Compound, Space group, Functional, Remark, Electron-phonon resistivity at 300 K [uOhm cm]
YAg₂Al, P6₃/mmc, r2SCAN, -, 25.2
Zr₂Cu₄ZnAl, P-3m1, PBEsol, -, 30.7
LiRh₆Si₄, P-6m2, PBEsol, -, 31.7
NbRuNiCu, Pmmm, r2SCAN, -, 12.7
GaAlNAs, P3m1, PBEsol, -, 41.1
CuSn₂, Fm-3m, PBEsol, -, 7.1
CaZn₂GaAl, Imm2, r2SCAN, -, 12.4
WVSi₂, P-6m2, PBEsol, doubtful: two programs disagree under PBEsol, 20.2